Simulation summary

We ran GGA-PBEsol on NiPd6TlH2 in P4/mmm, no. 123 and found that its net magnetic moment is 0.00 μB/atom.
We ran r²SCAN+rVV10 on Mn3N4 in P-3m1, no. 164 (remark: the magnetic order is undecided) and found that its net magnetic moment is 0.44 μB/atom.
When BaWC2 in P21/c, no. 14 is calculated with r²SCAN+rVV10, the net magnetic moment is 0.00 μB/atom.
When Ti2Zn3Si in Cmmm is calculated with r²SCAN, the net magnetic moment is 0.00 μB/atom.
When MnCr2VTe6 in R-3, no. 148 is calculated with r²SCAN, the net magnetic moment is 1.21 μB/atom.
When Ba2MgAlN3 in P-1, no. 2 is calculated with r²SCAN, the net magnetic moment is 0.00 μB/atom.
When Li3CoFeS4 in P1, no. 1 is calculated with r²SCAN, the net magnetic moment is 0.22 μB/atom.
When AgGaSnO2 in I212121 is calculated with r²SCAN+rVV10, the net magnetic moment is 0.00 μB/atom.
When germanium disulphide (GeS2) in F222, no. 22 is calculated with r²SCAN, the net magnetic moment is 0.00 μB/atom.
We ran r²SCAN on Li2Fe3N3 in P1, no. 1 and found that its net magnetic moment is 0.00 μB/atom.
We ran GGA-PBEsol on Sc3Zr3CoSb2 in P-62m, no. 189 and found that its net magnetic moment is 0.00 μB/atom.
We ran r²SCAN on V3MoAl2C2 in P63/mmc, no. 194 and found that its net magnetic moment is 0.00 μB/atom.
When ScAl4Bi4 in P2/m is calculated with r²SCAN+rVV10, the net magnetic moment is 0.00 μB/atom.
We ran r²SCAN on Li5Cd4Al2VS12 in Pm, no. 6 and found that its net magnetic moment is 0.00 μB/atom.
We ran r²SCAN on CoGaGe in P4/nmm, no. 129 (remark: the magnetic order is undecided) and found that its net magnetic moment is 0.00 μB/atom.
When Cr3Ni2C in P4132, no. 213 is calculated with r²SCAN, the net magnetic moment is 0.00 μB/atom.
When Y2InGe2 in P4/mbm is calculated with r²SCAN, the net magnetic moment is 0.00 μB/atom.
When Ti6C in R-3 is calculated with r²SCAN, the net magnetic moment is 0.00 μB/atom.
When Ca2AlVO6 in P21/c, no. 14 is calculated with r²SCAN, the net magnetic moment is 0.00 μB/atom.
When Ag3RhHfO5 in P-1, no. 2 is calculated with r²SCAN+rVV10 (remark: the magnetic order is undecided), the net magnetic moment is 0.03 μB/atom.
We ran r²SCAN+U on Cr(OH)Cl2 in Fddd, no. 70 and found that its net magnetic moment is 0.00 μB/atom.
We ran r²SCAN on SrZnTe2 in Pmn21, no. 31 and found that its net magnetic moment is 0.00 μB/atom.
We ran HSE06 on NaBC2O6 in I-42d, no. 122 and found that its net magnetic moment is 0.00 μB/atom.
We ran r²SCAN on Co3Si in Cmcm and found that its net magnetic moment is 0.85 μB/atom.